Calculated properties

DFT-LDA run on MoTiN (100) (No. 119), 6.4 Å thin film finished: calculated band gap = 0.00 eV
DFT-LDA run on ordered NiGe0.5Si0.5, film with its surfaces parallel to the (010) planes, ~12 Å thick, indexed on the ordered crystal's axes, outermost Ge replaced by Ta finished: calculated band gap = 0.00 eV
DFT-LDA run on baddeleyite-type TaNO (001), 7.6 Å thin film finished: calculated band gap = 1.78 eV [experiment: bulk TaNO (P21/c): band gap 2.4 eV]
r2SCAN meta-GGA run on bismuth oxyselenide (100) (No. 139), 7.7 Å thin film finished: calculated band gap = 1.72 eV
HSE06@PBE run on bismuth sulfide (No. 166), 2D form, 2 ML finished: calculated band gap = 1.27 eV [experiment: bulk Bi2S3 (orthorhombic, Pnma): band gap 1.3 eV]
DFT (PBE) run on SnSi2CGe2 (010) (No. 8), 3.7 Å thin film finished: calculated band gap = 0.74 eV
DFT (PBEsol) run on SnMg (100) (No. 59), 10.6 Å thin film finished: calculated band gap = 0.00 eV
DFT (PBEsol) run on BiSbSeTe2 (No. 12), 2D form, 2 ML finished: calculated band gap = 0.42 eV
DFT (PBEsol) run on orthorhombic molybdenum monoboride (001), 4.6 Å thin film finished: calculated band gap = 0.00 eV [experiment: bulk MoB (β, Cmcm): band gap 0 eV (metallic, no gap)]
HSE06 hybrid DFT run on In2AlSbAs2 (P3m1), (11-20) surface, 6.6 Å film finished: calculated band gap = 1.04 eV
HSE06 hybrid DFT run on SnCs2Br3I3 (No. 42) finished: calculated band gap = 1.38 eV [experiment: SnCs2Br3I3 (cubic, Fm-3m): band gap 1.43 eV]
HSE06 hybrid DFT run on Sn3PbO4, sheet finished: calculated band gap = 3.59 eV